Si–N bond cleavage by F⁻ in the silicon nitride cluster model Si(NHSiH<sub>3</sub>)<sub>2</sub>(NH<sub>2</sub>)-NHSiH<sub>3</sub> in aqueous solution (3 further explicit waters, etchant at 1 mol/L, associative path) was studied in ωB97M-V/C-PCM//B3LYP-D4 (remark: this method missed its lab check), where its relative Gibbs energy of the post-reaction complex (25 °C, separated reactants as zero) equals 3.5 kJ mol⁻¹.
aqueous Si-O scission with the H<sub>3</sub>PO<sub>4</sub>/H<sub>3</sub>O⁺ pair as the etchant (Si(OH)F<sub>2</sub>-OSiH<sub>3</sub> cluster for SiO<sub>2</sub>) (3 further explicit waters, etchant at 1 mol/L, its parts already together, associative path) was studied in ωB97M-V/SMD//B3LYP-D4 (remark: this method missed its lab check), where its relative Gibbs energy of the post-reaction complex (25 °C, separated reactants as zero) equals 39.4 kJ mol⁻¹.